Compound, Space group, System, Method, Result
Cs2SnI6 double perovskite, -, "(331) slab, CsI3 termination above Sn", r2SCAN+rVV10, occupied surface-state level above the bulk VBM 0.26 eV; azimuthally averaged tensile surface stress 0.2 N/m
orthorhombic Cd2ZnTe2Se, No. 36, "(100) slab, CdTe termination above ZnSe, from the bulk band edges", r2SCAN+rVV10, electron affinity 4.2 eV
monoclinic Ba2GeO4, No. 14, "(011) slab, 2 O termination above Ba", r²SCAN, surface energy γ 0.8 J m-2
monoclinic MgBe2Se3 (magnesium beryllium selenide), No. 9, "(33-1) slab, Se termination above MgBe2Se, from the bulk band edges", r²SCAN, electron affinity 3.1 eV